First-principles data

* amorphous InGaZnO4 with 6.9 OH per nm², reaction OH* + BuSH → SBu* + H2O (BuSH = butanethiol), 1.16 nm² cell, gas at 10 Pa: transition-state theory on HSE06-D3(BJ)//r2SCAN+rVV10 (remark: r2SCAN+rVV10 missed its lab check on sticking probabilities; one patch of a glass that a learned potential made; the slab has a lower form) E_a(from adsorbed state, 250 °C) in the Arrhenius rate law 0.24 eV, log10 of the rate constant from the adsorbed state in s⁻¹ at 250 °C 10.3, log10 γ (γ = reaction probability per collision) at 250 °C -0.1
* the aqueous cleavage of the Ge-O bond of GeH(GeH3)2-OH (a cluster model of germanium) by F⁻, 3 further explicit waters, etchant at 1 mol/L, associative path: PBE0-D3(BJ)/SMD//B3LYP-D4 (remark: this method missed its lab check; the change with temperature is unreliable; rough, as its top isn't a saddle) log10 of the per-bond transition state theory rate in s⁻¹ at 80 °C in 1 M etchant -1.4
* amorphous In-Ga-Zn oxide (In:Ga:Zn = 1:3:6), Zn atom (bonded to 3 O; 2.72 Å from the defect) at an O vacancy (charge +2; the missing O was bonded to 4 Zn; nearest metals Zn at 2.2 Å, Zn at 2.3 Å, Zn at 2.5 Å, Zn at 2.6 Å and Zn at 2.7 Å): DFT-r2SCAN (remark: not checked against measurements; a learned potential made the glass; without the cell's charged background, about 0.2 eV higher per unit of positive charge; with the core hole its sign may differ) initial-state ΔBE(Zn 1s) vs. the Zn mean in the defect-free film 0.79 eV, initial-state Zn 1s core-level binding energy shift relative to the same atom in the defect-free structure 0.31 eV
* amorphous In-Zn oxide (In:Zn = 1:3), O atom (bonded to 1 In and 3 Zn; 2.99 Å from the defect) at interstitial H (charge -1; as a hydroxyl; nearest metals In at 2.3 Å, Zn at 2.4 Å, Zn at 2.6 Å, In at 2.7 Å and Zn at 2.7 Å): DFT-r2SCAN (remark: such values missed their lab check; a learned potential made the glass; it may ionize in a larger cell; metals trap two of the electrons, and in HSE06 such forms are almost never as stable as charge +1; the sign means little, as η is near 1) ¹⁷O C_Q -3.45 MHz, η_Q 0.97
* iridium monosilicide in Pnma, free-standing [001] NW (diameter 0.42 nm), 6 atoms per repeat, as Ir3Si3, 300 K, current along the wire: PBEsol on rescaled r2SCAN geometries (remark: not checked against measurements; partly reconstructed from the ideal cut; gapped, so only thermal carriers conduct and the value is very unsure) ballistic conductance 0.0540 G₀, ballistic conductance per unit cross-sectional area 0.0311 ×10¹⁵ S/m², bulk-normalized ballistic conductance per area 0.0943, fraction of bulk conductivity at the same constant scattering time 0.0312
* molybdenite (moly disulfide) in P6_3/mmc, Au_Mo center: r2SCAN+rVV10 (remark: the spin is unsure; a lower state may be missing) number of singly occupied orbitals in the -2 charge state 1, Au local moment for q = -2 (PAW sphere) 0.07 μB
* ZrO2 with the monoclinic P21/c structure, B acceptors on 12.5% of the cation sublattice, O-site vacancies (3.12%) providing charge compensation, stress-free, one quasi-random Zr28B4O62 cell: r2SCAN+rVV10 average low-frequency dielectric constant at constant strain 17.4, smallest principal value of ε_r^S (static) 15.2, intermediate principal static dielectric constant (strain-clamped) 17.9, largest principal static dielectric constant at fixed strain 19.0
* cleavage of the Si–Ge bond by HF in water for the SiH(SiH3)2-GeH3 cluster model of SiGe, 3 further explicit waters, etchant at 1 mol/L, associative path: LC-ωPBE-D3(BJ)/SMD//B3LYP-D4 (remark: this method missed its lab check; the change with temperature is unreliable; ωB97M-V's barriers for Ge and SiGe are far above those from measured etch rates) log10 of the per-bond transition state theory rate in s⁻¹ at 80 °C in 1 M etchant -7.1
* HO2 → OH + O (gas phase), parent molecule: hydroperoxyl radical: B2GP-PLYP-D3(BJ)//ωB97X-D3(BJ) (remark: not checked against measurements) BDE at 0 K 2.63 eV
* the reaction SiF3I* → SiF2I* + F* on Si-terminated CoSi2(111): r2SCAN+rVV10//rev-vdW-DF2 (remark: the same calculation in rev-vdW-DF2 missed its lab check; a lower path, on which other bonds change too, may exist) E_a from the adsorbed reactant 1.09 eV, apparent activation energy relative to the gas-phase reactant 0.73 eV
* the reaction CH3CH2CHC* → CH3CHCHC* + H* on Al/Ir-terminated IrAl(110): optB88-vdW//rev-vdW-DF2 (remark: the same calculation in rev-vdW-DF2 missed its lab check) E_a from the adsorbed reactant 0.72 eV
* NiSi in Pnma, (111) surface, outer planes as cut: Si/Ni/Ni/Si at depths of 0.0/0.7/1.0/1.7 Å, axes: 5.2 × 3.4 × 5.6 Å: r2SCAN+rVV10//rev-vdW-DF2 (remark: not checked against measurements; the surface reconstructs far from this termination) γ_surf 2.17 J/m2
* C at a symmetric tilt GB (Σ11, GB plane (113), rotation axis [1-10]) in Mo (bcc), 1.01 solute atoms per nm²: RPBE (remark: the same calculation in r2SCAN missed its lab check) minimum segregation energy over all sites, relative to the most stable bulk Mo site (negative if bound) -2.78 eV
* amorphous ternary oxide containing gallium and zinc in a mole ratio of 1 to 1, O atom (bonded to 2 Ga and 1 Zn; 3.05 Å from the defect) at an O vacancy (charge +2; the missing O was bonded to 1 Ga and 3 Zn; nearest metals Zn at 2.0 Å, Zn at 2.3 Å, Zn at 2.5 Å, Ga at 3.2 Å and Ga at 3.2 Å): DFT-r2SCAN (remark: such values missed their lab check; a learned potential made the glass; includes a lasting rearrangement of the glass) ¹⁷O C_Q 5.15 MHz, η_Q 0.46
* monoclinic hafnium(IV) oxide in P2_1/c, H_i center, net spin 0 μB at charge +1 and 1 μB at charge 0, in a metastable form at charge 0: HISS (remark: one charge is never the lowest (negative U); such values missed their lab check) lattice relaxation energy in charge state +1, starting from the relaxed structure of charge state 0 1.13 eV, HR factor, q = +1, starting at the q = 0 geometry 28, effective phonon energy ħΩ in charge state +1, along the +1/0 configuration coordinate 34 meV, effective phonon energy ħΩ in charge state 0, along the +1/0 configuration coordinate 31 meV
* bare Ru(0001), reaction Co(C5H5)(CO)* → Co(C5H5)* + CO* (further dissociation; following CoCp(CO)2 → Co(C5H5)(CO)* + CO*; the grafted Co is bonded to three Ru of the surface), 1.01 nm² cell: r2SCAN+rVV10 (remark: not checked against measurements; a structure isn't fully relaxed) reaction energy for forming the product at the most favorable site found 0.05 eV